Simulation summary

Task: estimate the DFT-r2SCAN result for silicon dangling bond with two N neighbors and one O neighbor, near the interface between Si(001) and Si2N2O (3.4 Å into the amorphous Si2N2O from interface 2, total charge 0, reaction: Si-H + HF → Si-F + H2) (remark: one path at one site in one model; the reactants have a lower arrangement; not checked against measurements).
Answer: energy of the initial state relative to the neutral passivated site alone and HF in the gas 0.07 eV